Q: What does DFT-r2SCAN give for Ca3YO3N (space group I-42m)?
A: The shear modulus is 84 GPa and the Young's modulus is 204 GPa.

Task: estimate the DFT-r2SCAN result for B8FeV7 (space group Pmm2).
Answer: shear modulus 234 GPa and Young's modulus 548 GPa

Q: What does DFT-r2SCAN give for AlGaN2 (space group Cmmm)?
A: The shear modulus is 101 GPa and the Young's modulus is 257 GPa.

Task: estimate the DFT-r2SCAN result for K3La2O12V3 (space group Ia-3d).
Answer: shear modulus 25 GPa and Young's modulus 66 GPa

Q: What does DFT-r2SCAN give for B5Ti2W (space group Cmcm)?
A: The shear modulus is 254 GPa and the Young's modulus is 590 GPa.

Task: estimate the DFT-r2SCAN result for AlNZr6 (space group R-3).
Answer: shear modulus 44 GPa and Young's modulus 118 GPa

Task: estimate the r2SCAN+rVV10 result for Br2C16Ca3 (space group R-3m).
Answer: shear modulus 79 GPa and Young's modulus 193 GPa

Q: What does r2SCAN+D4 give for Al2Te3 (space group P21/c)?
A: The shear modulus is 9 GPa and the Young's modulus is 24 GPa.

Task: estimate the DFT-r2SCAN result for O32Sb2Sn23Sr7 (space group P1).
Answer: shear modulus 19 GPa and Young's modulus 48 GPa

Task: estimate the r2SCAN+rVV10 result for Ba2(BO3)I (space group P-3m1).
Answer: shear modulus 21 GPa and Young's modulus 53 GPa

Q: What does DFT-r2SCAN give for Hf2AuC (space group P4/nmm)?
A: The shear modulus is 96 GPa and the Young's modulus is 244 GPa.

Task: estimate the DFT-r2SCAN result for Dy3ScS6 (space group Ia-3).
Answer: shear modulus 31 GPa and Young's modulus 80 GPa

Task: estimate the r2SCAN+rVV10 result for H6K2Ru (space group Fm-3m).
Answer: shear modulus 9 GPa and Young's modulus 23 GPa

Task: estimate the DFT-PBEsol result for BaGe12Pd4 (space group Im-3).
Answer: shear modulus 10 GPa and Young's modulus 29 GPa

Task: estimate the DFT-r2SCAN result for S3ScU (space group Cmcm).
Answer: shear modulus 47 GPa and Young's modulus 119 GPa

Q: What does r2SCAN+rVV10 give for BaBi2O4 (space group C2/m)?
A: The shear modulus is 19 GPa and the Young's modulus is 46 GPa.

Task: estimate the DFT-r2SCAN result for C8LaMo2Ta6 (space group P-1).
Answer: shear modulus 88 GPa and Young's modulus 229 GPa

Task: estimate the DFT-PBEsol result for B16Hg2PbTi10 (space group P3m1).
Answer: shear modulus 134 GPa and Young's modulus 328 GPa

Task: estimate the DFT-r2SCAN result for CrO6TeY (space group P-31c).
Answer: shear modulus 80 GPa and Young's modulus 205 GPa

Q: What does DFT-r2SCAN give for Re2V (space group I4/mmm)?
A: The shear modulus is 163 GPa and the Young's modulus is 420 GPa.

Q: What does DFT-r2SCAN give for CuNiZn2 (space group P4/mmm)?
A: The shear modulus is 43 GPa and the Young's modulus is 118 GPa.

Q: What does DFT-r2SCAN give for Ca2Sc8Pt9 (space group I4/mmm)?
A: The shear modulus is 36 GPa and the Young's modulus is 96 GPa.

Q: What does r2SCAN+rVV10 give for Ca4IP2 (space group R-3m)?
A: The shear modulus is 12 GPa and the Young's modulus is 31 GPa.

Task: estimate the r2SCAN+U result for Mo2O4Si (space group Fddd).
Answer: shear modulus 58 GPa and Young's modulus 150 GPa

In experiments on SeZn (F-43m), the shear modulus is 29 GPa (polycrystal, 298 K) and the Young's modulus is 70.97 GPa.
Q: What does r2SCAN+rVV10 give for 4H-SeZn (space group P63mc)?
A: The shear modulus is 30 GPa and the Young's modulus is 78 GPa.

Task: estimate the DFT-r2SCAN result for Hf8N8Te9 (space group R-3m).
Answer: shear modulus 25 GPa and Young's modulus 69 GPa

Q: What does DFT-r2SCAN give for ZrSnO3 (space group R-3)?
A: The shear modulus is 20 GPa and the Young's modulus is 48 GPa.

Task: estimate the DFT-r2SCAN result for Ca9Re10O40 (space group I-4).
Answer: shear modulus 30 GPa and Young's modulus 78 GPa

Task: estimate the DFT-r2SCAN result for In5IrY3 (space group P-62m).
Answer: shear modulus 47 GPa and Young's modulus 118 GPa

Q: What does DFT-r2SCAN give for Co3FeGaGeTi2 (space group P3m1)?
A: The shear modulus is 70 GPa and the Young's modulus is 182 GPa.

Q: What does r2SCAN+rVV10 give for Mg2HgSe3 (space group Cc)?
A: The shear modulus is 15 GPa and the Young's modulus is 42 GPa.

Experiment gives TiO2 (phase not stated) a Young's modulus of 283 GPa (298 K, isotropic average from single-crystal elastic constants). Experiment gives TiO2 (rutile, P42/mnm) a shear modulus of 108.1 GPa.
Q: What does DFT-r2SCAN give for TiO2 (space group P21/m)?
A: The shear modulus is 43 GPa and the Young's modulus is 107 GPa.